Computed values

When substitutional N on an O site near the amorphous SiO₂/amorphous InGaZnO₄ interface (d = 0.8 Å from interface 1 into a-InGaZnO₄, first shell 1 Ga / 1 In / 1 Si) is calculated with HSE06 (remark: one site in one model; this method missed its lab check), the isotropic HFCC (14N) of the atom with the largest spin population, charge state +2 is 42.1 MHz.

When Ga-vacancy defect near the interface of a pseudomorphically strained Al₀.₅Ga₀.₅N epilayer on GaN(0001) (3.6 Å into the GaN from interface 1 (Ga-face (0001) GaN against Al₀.₅Ga₀.₅N), site bonded to 4 N) is calculated with HSE06 (remark: one site in one model; this method missed its lab check), the isotropic HFCC (14N) of the atom with the largest spin population, charge state -1 is 18.8 MHz.

When V_O with added N near the a-La₂O₃/a-SiO₂ interface (0.5 Å into the a-La₂O₃ from interface 1) is calculated with HSE06 (remark: one site in one model; this method missed its lab check), the isotropic HFCC (14N) of the atom with the largest spin population, charge state 0 is 20.9 MHz.

We ran HSE06 on an O vacancy with added N near the interface of SiO2 on GaN(1-100) (0.7 Å into the amorphous SiO2 from interface 1) (remark: one site in one model; this method missed its lab check) and found that its isotropic HFCC (14N) of the atom with the largest spin population, charge state 0 is 34.5 MHz.